Q: What does r2SCAN give for Pd3Cu7 intermetallic in C2/m?
A: The reflectivity at 450 nm is 55 %, the reflectivity at 550 nm is 62 %, the reflectivity at 633 nm is 66 % and the reflectivity at 650 nm is 66 %.

Task: estimate the r2SCAN result for Cu2PdGa intermetallic in P4/mmm.
Answer: formation energy per atom -0.29 eV per atom